DFT results

According to GW (G0W0@r²SCAN), gallium(III) sulfide (R-3c, no. 167) has a calculated smallest direct gap of 1.895 eV. As measured, Ga2S3 (Cc) has a band gap of 2.8 eV.